First-principles data

r2SCAN+rVV10 predicts that a surface O atom (bonded to Si, and to Hf of the adsorbate; 0.3 Å below the adsorbate-free surface's top heavy atom) beside the adsorbed product of the step O-HfI3* + H2S → O-HfI2(SH)* + HI (earlier: HfI4 binds at O-H and loses I as HI) on α-cristobalite SiO$_2$ (101) with silanol number α$_{OH}$ = 4.9 nm⁻² (single silanols) (coverage 0.61 per nm²) (remark: the product may have lower forms) has a length of the O–Si bond of 1.62 Å and a d(O–Hf_ads) of 1.92 Å.

DFT (PBEsol) gives the (3 -1 1) face of rhodium (Rh) (space group Fm-3m, #225) (unreconstructed, vicinal to (100)) (remark: not checked against measurements) a surface energy γ of 2.92 J m-2.

a collision-limit estimate on ωB97M-V//PBE0-D3(BJ) gives the gas-phase reaction Zr(MeCp)(OiPr)3 → Zr(MeCp)(OiPr)2 + OiPr (remark: not checked against measurements) a log10 k$_∞$ (s⁻¹), upper bound, 200 °C of -30.2, a log10 k$_∞$ (s⁻¹), upper bound, 300 °C of -21.4 and a log10 k$_∞$ (s⁻¹), upper bound, 400 °C of -15.3.

ωB97X-D3(BJ) predicts that the gas-phase reaction H2O + Si(CH3)(OSiH3)3 → CH4 + Si(OH)(OSiH3)3 (second reactant: a molecular model of a methyl; surface modeled: a low-k organosilicate) has a S(products) − S(reactants) at 298 K and 1 bar of 11.0 J/(mol K) and a zero-point vibrational energy contribution to the heat of reaction of 1.1 kJ/mol.